BaYCuS₃ (space group Cmcm)
functional: DFT-r2SCAN
atomic volume: 23.1 Å³/atom

(001) Y₅Hf₃N₈ surface (space group P4/mmm)
functional: DFT-r2SCAN
specific surface energy: 1.21 J/m²

TlYZnS₃ (space group Cmcm)
functional: DFT-r2SCAN
atomic volume: 24.8 Å³/atom

(213̄0) wurtzite aluminum arsenide surface
functional: r2SCAN+rVV10
specific surface energy: 0.91 J/m²